First-principles data

According to SevenNet-0 (machine-learned potential), tetragonal Pb$_3$Zr$_2$S$_7$ (I4/mmm) has a minimum optical phonon frequency ω$_{min}$ at the Γ point (imaginary modes negative) of -86.73 cm⁻¹.